Relaxed structures from a DFT study of Pd at the coincidence interface of Mo(110) with Ti-terminated TiN(111)

They can include metastable forms and reference structures, such as a clean host or a free molecule. Learned potentials proposed many of the starting structures, and made any amorphous part.

A slab (Mo84N39PdTi52, net moment 7.9 μB), relaxed in r2SCAN with the first 40 atoms held:
176
Lattice="7.2762 2.5725 0 -1.819 12.8626 0 0 0 33.65" pbc="T T F"
N 1.835 0.884 12.577
N 0.319 3.456 12.578
N 3.259 3.461 12.578
N 6.189 3.461 12.577
N 1.681 6.017 12.583
N 4.643 6.024 12.578
N 0.082 8.575 12.595
N 3.031 8.578 12.595
N 5.992 8.583 12.59
N -1.424 11.161 12.583
N 1.496 11.155 12.588
N 4.421 11.15 12.592
N 2.935 13.741 12.579
Ti 1.846 2.611 13.77
Ti 4.768 2.605 13.777
Ti 0.226 5.182 13.75
Ti 3.209 5.189 13.752
Ti 6.176 5.189 13.76
Ti 1.546 7.737 13.759
Ti 4.521 7.745 13.751
Ti -0.001 10.304 13.781
Ti 2.92 10.304 13.777
Ti 5.861 10.306 13.769
Ti -1.424 12.889 13.78
Ti 1.472 12.885 13.781
Ti 4.369 12.88 13.781
Mo 1.382 1.33 16.116
Mo 5.931 3.897 16.137
Mo -0.294 6.532 16.12
Mo 2.426 6.517 16.117
Mo 5.132 6.501 16.129
Mo -1.203 9.114 16.118
Mo 1.534 9.121 16.127
Mo 4.26 9.118 16.127
Mo 0.562 11.66 16.099
Mo 3.323 11.675 16.106
Mo 2.311 14.204 16.103
Mo 5.072 14.217 16.098
Mo 0.544 3.909 16.151
Mo 3.229 3.897 16.155
Pd 5.884 12.012 4.588
Ti 1.794 2.606 6.497
Ti 4.734 2.602 6.502
Ti 0.251 5.178 6.502
Ti 3.193 5.173 6.495
Ti 6.13 5.178 6.499
Ti 1.645 7.745 6.488
Ti 4.592 7.752 6.5
Ti 0.089 10.315 6.492
Ti 3.039 10.325 6.495
Ti 5.985 10.333 6.498
Ti -1.431 12.895 6.492
Ti 1.51 12.892 6.508
Ti 4.454 12.891 6.501
N 0.342 1.744 7.631
N 3.278 1.745 7.636
N 1.742 4.318 7.633
N 4.68 4.318 7.634
N 0.202 6.885 7.637
N 3.135 6.89 7.628
N 6.077 6.89 7.635
N 1.596 9.456 7.628
N 4.526 9.458 7.634
N 0.053 12.037 7.636
N 2.987 12.028 7.64
N 4.396 14.613 7.641
N 5.929 12.031 7.685
Ti 1.685 6.029 8.85
Ti 3.075 8.597 8.847
Ti 1.823 0.885 8.851
Ti 0.29 3.46 8.851
Ti 3.229 3.458 8.852
Ti 6.166 3.46 8.851
Ti 4.624 6.032 8.85
Ti 0.148 8.591 8.864
Ti 6.017 8.603 8.854
Ti -1.401 11.184 8.866
Ti 1.532 11.166 8.851
Ti 4.462 11.162 8.865
Ti 2.941 13.743 8.857
N 1.789 2.601 10.114
N 4.723 2.6 10.116
N 0.242 5.167 10.113
N 3.187 5.168 10.113
N 6.127 5.173 10.112
N 1.628 7.735 10.119
N 4.572 7.739 10.114
N 0.079 10.311 10.123
N 3.014 10.307 10.121
N 5.958 10.309 10.122
N -1.441 12.892 10.119
N 1.49 12.886 10.118
N 4.421 12.885 10.122
Ti 0.354 1.742 11.385
Ti 3.288 1.742 11.386
Ti 1.744 4.31 11.38
Ti 4.69 4.314 11.383
Ti 0.168 6.867 11.377
Ti 3.117 6.874 11.373
Ti 6.07 6.877 11.376
Ti 1.563 9.442 11.379
Ti 4.501 9.438 11.379
Ti 0.052 12.023 11.383
Ti 2.976 12.021 11.382
Ti 5.905 12.015 11.381
Ti 4.398 14.6 11.386
Mo 2.362 2.641 18.341
Mo 5.092 2.641 18.331
Mo 0.578 7.796 18.343
Mo -0.346 10.373 18.319
Mo 2.389 10.373 18.323
Mo 5.124 10.371 18.331
Mo -1.272 12.935 18.322
Mo 1.461 12.939 18.317
Mo 4.195 12.944 18.316
Mo -0.368 2.644 18.351
Mo 1.465 5.223 18.371
Mo 4.184 5.221 18.363
Mo 3.304 7.796 18.357
Mo 6.023 7.797 18.369
Mo 1.462 1.358 20.56
Mo 0.56 3.931 20.572
Mo 3.286 3.93 20.569
Mo 6.011 3.93 20.565
Mo -0.352 6.512 20.569
Mo 2.377 6.51 20.572
Mo 5.108 6.506 20.573
Mo -1.257 9.083 20.556
Mo 1.47 9.084 20.56
Mo 4.196 9.085 20.565
Mo 0.56 11.652 20.552
Mo 3.291 11.654 20.553
Mo 2.373 14.222 20.556
Mo 5.104 14.223 20.553
Mo -0.351 2.648 22.801
Mo 2.379 2.648 22.799
Mo 5.107 2.647 22.796
Mo 1.469 5.222 22.801
Mo 4.197 5.222 22.802
Mo 0.559 7.795 22.798
Mo 3.287 7.795 22.799
Mo 6.016 7.795 22.8
Mo -0.352 10.366 22.791
Mo 2.377 10.367 22.793
Mo 5.106 10.368 22.796
Mo -1.26 12.937 22.794
Mo 1.468 12.937 22.792
Mo 4.196 12.938 22.791
Mo 1.469 1.36 25.035
Mo 0.56 3.933 25.041
Mo 3.289 3.933 25.039
Mo 6.018 3.932 25.037
Mo -0.353 6.509 25.04
Mo 2.377 6.508 25.041
Mo 5.106 6.507 25.041
Mo -1.262 9.082 25.035
Mo 1.466 9.082 25.036
Mo 4.194 9.082 25.038
Mo 0.558 11.653 25.032
Mo 3.286 11.654 25.033
Mo 2.378 14.223 25.034
Mo 5.106 14.225 25.033
Mo -0.347 2.648 27.163
Mo 2.381 2.648 27.163
Mo 5.109 2.648 27.162
Mo 1.47 5.222 27.163
Mo 4.2 5.222 27.163
Mo 0.555 7.795 27.162
Mo 3.285 7.795 27.162
Mo 6.015 7.795 27.163
Mo -0.354 10.366 27.161
Mo 2.374 10.367 27.161
Mo 5.102 10.367 27.162
Mo -1.259 12.938 27.161
Mo 1.468 12.938 27.161
Mo 4.195 12.938 27.161

A slab (Mo83N39PdTi52, net moment 8.1 μB), relaxed in r2SCAN with the first 40 atoms held:
175
Lattice="7.2762 2.5725 0 -1.819 12.8626 0 0 0 33.65" pbc="T T F"
N 1.835 0.884 12.577
N 0.319 3.456 12.578
N 3.259 3.461 12.578
N 6.189 3.461 12.577
N 1.681 6.017 12.583
N 4.643 6.024 12.578
N 0.082 8.575 12.595
N 3.031 8.578 12.595
N 5.992 8.583 12.59
N -1.424 11.161 12.583
N 1.496 11.155 12.588
N 4.421 11.15 12.592
N 2.935 13.741 12.579
Ti 1.846 2.611 13.77
Ti 4.768 2.605 13.777
Ti 0.226 5.182 13.75
Ti 3.209 5.189 13.752
Ti 6.176 5.189 13.76
Ti 1.546 7.737 13.759
Ti 4.521 7.745 13.751
Ti -0.001 10.304 13.781
Ti 2.92 10.304 13.777
Ti 5.861 10.306 13.769
Ti -1.424 12.889 13.78
Ti 1.472 12.885 13.781
Ti 4.369 12.88 13.781
Mo 1.382 1.33 16.116
Mo 5.931 3.897 16.137
Mo -0.294 6.532 16.12
Mo 2.426 6.517 16.117
Mo 5.132 6.501 16.129
Mo -1.203 9.114 16.118
Mo 1.534 9.121 16.127
Mo 4.26 9.118 16.127
Mo 0.562 11.66 16.099
Mo 3.323 11.675 16.106
Mo 2.311 14.204 16.103
Mo 5.072 14.217 16.098
Mo 0.544 3.909 16.151
Mo 3.229 3.897 16.155
Ti 1.795 2.604 6.5
Ti 4.732 2.603 6.501
Ti 0.252 5.179 6.499
Ti 3.193 5.178 6.499
Ti 6.132 5.177 6.5
Ti 1.647 7.751 6.5
Ti 4.588 7.751 6.499
Ti 0.105 10.322 6.502
Ti 3.043 10.323 6.502
Ti 5.983 10.323 6.501
Ti -1.427 12.893 6.501
Ti 1.509 12.894 6.502
Ti 4.445 12.894 6.502
N 0.342 1.745 7.635
N 3.278 1.745 7.637
N 1.742 4.319 7.634
N 4.68 4.319 7.634
N 0.196 6.889 7.636
N 3.137 6.89 7.635
N 6.078 6.891 7.634
N 1.591 9.459 7.639
N 4.531 9.46 7.637
N 0.055 12.033 7.64
N 2.992 12.032 7.64
N 5.929 12.031 7.64
N 4.395 14.606 7.638
Ti 1.824 0.884 8.855
Ti 0.289 3.459 8.851
Ti 3.228 3.459 8.852
Ti 6.165 3.458 8.854
Ti 1.683 6.03 8.852
Ti 4.625 6.031 8.851
Ti 0.136 8.598 8.857
Ti 3.076 8.599 8.855
Ti 6.017 8.601 8.854
Ti -1.401 11.171 8.857
Ti 1.536 11.17 8.857
Ti 4.473 11.169 8.858
Ti 2.94 13.745 8.856
N 1.789 2.6 10.114
N 4.723 2.6 10.116
N 0.242 5.168 10.114
N 3.186 5.169 10.113
N 6.127 5.171 10.112
N 1.625 7.738 10.118
N 4.571 7.739 10.115
N 0.079 10.311 10.122
N 3.017 10.31 10.122
N 5.958 10.31 10.121
N -1.441 12.889 10.118
N 1.49 12.887 10.12
N 4.422 12.885 10.121
Ti 0.354 1.742 11.386
Ti 3.289 1.742 11.386
Ti 1.744 4.31 11.38
Ti 4.69 4.313 11.383
Ti 0.168 6.868 11.377
Ti 3.118 6.873 11.375
Ti 6.07 6.878 11.376
Ti 1.562 9.44 11.38
Ti 4.5 9.439 11.379
Ti 0.05 12.024 11.383
Ti 2.976 12.02 11.382
Ti 5.905 12.016 11.381
Ti 4.399 14.601 11.385
Mo -0.369 2.645 18.349
Mo 2.362 2.639 18.345
Mo 5.093 2.64 18.332
Mo 0.578 7.798 18.346
Mo -0.348 10.375 18.318
Mo 2.388 10.373 18.324
Mo 5.123 10.373 18.332
Mo -1.271 12.935 18.323
Mo 1.462 12.937 18.317
Mo 4.195 12.944 18.317
Mo 1.465 5.223 18.369
Mo 4.184 5.22 18.364
Mo 3.305 7.796 18.355
Mo 6.023 7.798 18.37
Mo 1.462 1.359 20.554
Mo 0.561 3.931 20.571
Mo 3.286 3.93 20.568
Mo 6.014 3.928 20.565
Mo -0.352 6.513 20.568
Mo 2.377 6.51 20.57
Mo 5.108 6.506 20.571
Mo -1.258 9.084 20.557
Mo 1.469 9.084 20.555
Mo 4.193 9.087 20.565
Mo 0.56 11.652 20.554
Mo 3.292 11.656 20.558
Mo 2.374 14.221 20.557
Mo 5.103 14.221 20.558
Mo -0.352 2.649 22.797
Mo 2.381 2.644 22.802
Mo 5.102 2.648 22.795
Mo 1.468 5.222 22.794
Mo 4.196 5.221 22.794
Mo 0.556 7.8 22.802
Mo 3.288 7.795 22.795
Mo 6.017 7.796 22.793
Mo -0.35 10.366 22.792
Mo 2.376 10.364 22.788
Mo 5.11 10.367 22.795
Mo -1.26 12.941 22.79
Mo 1.465 12.939 22.793
Mo 4.196 12.939 22.798
Mo 1.464 1.359 25.031
Mo 0.553 3.933 25.036
Mo 3.28 3.93 25.027
Mo 6.003 3.933 25.039
Mo -0.344 6.512 25.028
Mo 2.382 6.508 25.036
Mo 5.106 6.507 25.038
Mo 1.471 9.084 25.032
Mo 4.208 9.083 25.039
Mo 3.268 11.627 24.995
Mo 0.558 11.653 25.043
Mo 5.124 14.252 24.994
Mo -1.277 9.099 25.059
Mo 2.392 14.207 25.059
Mo 1.469 5.222 27.148
Mo 2.384 10.385 27.144
Mo -1.269 12.92 27.144
Mo -0.355 2.635 27.151
Mo 2.391 2.639 27.171
Mo 5.048 2.724 27.163
Mo 4.202 5.221 27.177
Mo 0.545 7.804 27.17
Mo 3.292 7.809 27.151
Mo 6.011 7.795 27.177
Mo -0.254 10.339 27.164
Mo 5.163 10.293 27.162
Pd 4.194 12.938 27.194
Mo 1.369 12.967 27.164
